Calculated properties

* Σ11(332) W grain boundary with F segregated to interstitial site 1: r²SCAN excess volume per unit area 0.616 Å, specific resistance AR 1.513 fΩ m²
* C for Ge in plane 2 (site 3, with 1 Ge and 3 Si as neighbours) at a contact of amorphous Ti0.33(Si,Ge)0.67 on Si0.5Ge0.5, sample 1: r2SCAN (our DFT code, unrelaxed) segregation energy relative to the bulk 0.06 eV, shift in the Schottky barrier for electrons 0.012 eV
* P migration along the Si⁰–Si³⁺–O path at the Si(001)/SiO₂ interface (model A, entry 2, Si–Si = 2.33 Å, Si–O–Si = 124°): HSE06 (VASP, on relaxed structures, arrangements: 3) formation energy referenced to the atom in crystalline Si 1.63 eV
* Sb substituting for Si in plane 1 (site 1, 4 Si neighbors) at the a-Pt₀.₅₀Si₀.₅₀/Si interface, sample 1: HSE06 (VASP, unrelaxed, k points: 2, spin orbit: False) segregation energy relative to the bulk -1.09 eV, shift in the Schottky barrier for electrons -0.439 eV
* Mo Σ19(116) GB with S substituting for Mo at the open site: LDA (SIESTA, on a learned potential's structure, basis: double-ζ polarised, mesh ang: 28, reach ang: 12, transmission mesh ang: 130) specific resistance AR 0.83 fΩ m²
* S for Si in plane 2 (site 4, with 1 Co and 4 Si as neighbours) at a contact of amorphous Co0.50Si0.50 on Si, sample 2: r2SCAN (VASP, relaxed, k points: 4) segregation energy relative to the bulk -1.69 eV, shift in the Schottky barrier for electrons -0.520 eV, dopant-induced volume change ΔV 4.90 Å^3
* B hopping along Si⁰-Si²⁺-O at a Si(110)/SiO2 interface, model E (entry 21: Si-Si 2.37 Å, Si-O-Si 134°) at +0.1% strain with charge +1: r2SCAN (CP2K, on a learned potential's structure) E_form vs. the atom in crystalline Si and a host of equal charge 1.43 eV
* substitutional P on Si site 1 (3 Ti and 2 Si neighbors) in the film of the amorphous Ti₀.₅₀Si₀.₅₀/Si contact (sample 7): r2SCAN (VASP, relaxed, k points: 4) segregation energy relative to the bulk -0.98 eV, shift in the Schottky barrier for electrons -0.03 eV, dopant-induced volume change ΔV 0.0730 Å^3
* the insertion of Al(OH) into HOH2Si-SH: CCSD(T) at the basis limit entrance-channel well depth 28.49 kJ/mol, activation barrier for insertion 77.67 kJ/mol, product energy relative to separated reactants -102.89 kJ/mol
* a Σ5(210) grain boundary in Mo: r2SCAN (CP2K, on a learned potential's structure, f shell: True, mesh ang: 28, transmission mesh ang: 130) specific resistance AR 0.827 fΩ m²
* oxygen on a monolayer of Re on W(110): the mean of r2SCAN and BEEF-vdW energy of adsorption of oxygen at 1/4 ML surface coverage -3.44 eV, E_ads(O) from 1/4 to 1/2 ML -3.18 eV, E_ads(O) from 1/2 to 1 ML -2.67 eV, work function change at 1/4 ML 0.23 eV, ν_⊥(O) at 1/4 ML 497 cm⁻¹, energy of interchanging the first and second layers of the O-covered surface -0.12 eV/atom
* oxygen left on a one-atom-thick ruthenium overlayer on the (111) face of platinum by an exposure of 3 L to O₂ at 350 K: kinetic Monte Carlo on the mean of r2SCAN and BEEF-vdW O coverage 0.29 ML